Simulation summary

Compound & System & Theory & Remark & Result \\
\hline
antiparallel-oriented AlSe-on-ZrS$_2$ heterobilayer (GaSe-type AlSe), AbC-BaaB & bottom-up stacking notation, uppercase anions, strained into a commensurate 1×1 cell & r²SCAN+rVV10 & not checked against measurements & energy relative to AbC AccA stacking 11.96 meV per unit cell; interlayer spacing between the facing atomic planes 3.257 Å; electrostatic potential step (vacuum above minus below) 35.8 mV; interlayer shear mode of rigid layers 13.1 cm-1; interlayer breathing mode of rigid layers 32.1 cm-1; electron transfer from the lower layer to the upper -1.11 ×10¹² cm⁻² \\
bilayer of GaSe-type GaInSe2 (Se-In-Ga-Se from the bottom) on ZrSe2 in AbC BaaB stacking & bottom-up stacking notation, uppercase anions, strained into a commensurate 1×1 cell & optB86b-vdW & not checked against measurements; sensitive to the choice of valence shells & energy relative to AbC AccA stacking 16.88 meV per unit cell; interlayer spacing between the facing atomic planes 3.125 Å \\
bilayer of GaSe-type Ga2SeTe (Te-Ga-Ga-Se from the bottom) on ZrSe2 midway between AbC AccA and AbC BaaB stacking & bottom-up stacking notation, uppercase anions, strained into a commensurate 1×1 cell & r²SCAN+rVV10 & not checked against measurements; rough, as the gap is nearly or fully closed & energy relative to AbC AccA stacking 23.86 meV per unit cell; interlayer spacing between the facing atomic planes 3.463 Å; electrostatic potential step (vacuum above minus below) -235.4 mV \\